Calculated properties

LiYbYWO6 (P21) by HSE06 hybrid DFT => calculated E_g (direct) 1.36 eV
Cs3Y2I9 (C2/c) by r2SCAN meta-GGA => net magnetic moment μ 0.00 μB/atom
Na2FeO4 (Fd-3m) by r²SCAN+U => calculated band-gap energy 1.58 eV
Ca3Pt2 (R-3) by r2SCAN meta-GGA => mass per unit volume 6.78 g/cm^3, E_hull (compound itself excluded from the hull) -17 meV atom⁻¹, cohesive energy (E_coh) 4.43 eV atom⁻¹, electronic DOS g(E_F) 0.38 per eV per atom
CaO2 (C2/c) by r2SCAN meta-GGA => net magnetic moment μ 0.00 μB/atom
RbLiO (Pnma) by HSE06 hybrid DFT => calculated band-gap energy 3.79 eV
AgTaMo2S6 (Cmc21) by r²SCAN+rVV10 => mass per unit volume 5.74 g/cm^3, E_hull (compound itself excluded from the hull) 15 meV atom⁻¹, cohesive energy (E_coh) 5.14 eV atom⁻¹
LaAcO2Te (Cmcm) by HSE06 hybrid DFT => net magnetic moment μ 0.00 μB/atom
TiNb2Co2NiSi3 (P3m1) by r2SCAN meta-GGA => formation energy from the elements -0.69 eV atom⁻¹
Ca3Sc2Sn3(10-10) surface (P63/mcm) by r2SCAN meta-GGA => surface energy per unit area 0.78 J m⁻²
Zn5Al8 (I4/m) by r2SCAN meta-GGA => mass per unit volume 4.47 g/cm^3, E_hull (compound itself excluded from the hull) 45 meV atom⁻¹, cohesive energy (E_coh) 2.73 eV atom⁻¹, electronic DOS g(E_F) 0.33 per eV per atom
TaGeAs (P4/nmm) by DFT-LDA => atomic volume 16.2 Å3/atom
Si8C6O7 (P-31m) by r2SCAN meta-GGA => formation energy from the elements -1.40 eV atom⁻¹
ScAl2N3 (Immm), neutral v_N center, N-rich by r2SCAN meta-GGA => ΔE_f 4.38 eV
C49 ZrSi2(010) surface by r2SCAN meta-GGA => WF 4.21 eV [experiment: ZrSi2 (Cmcm): work function 3.95 eV]
BiMgO3(0001) surface (R3) by r2SCAN meta-GGA => surface energy per unit area 0.58 J m⁻²